BEEF-vdW gives iridium monoboride [I4_1md] (remark: doubtful) an ab-plane unscreened plasma frequency of 2.996 eV.
r2SCAN meta-GGA gives carborundum [Imm2] (-0.8% biaxial strain in the (100) plane) a calculated energy band gap of 0.9 eV. When unstrained SiC (6H, P63mc) is measured, the band gap is 3.05 eV (approximate).
TPSS gives TiVSi2 [Pmc21] a density of states within about 0.2 eV of the Fermi energy of 0.662 states/eV per atom.
PET-MAD-S 1.6 (machine-learned potential) predicts that CdMgP4Pb2 [I-4] has a heat of formation of -0.1 eV atom⁻¹.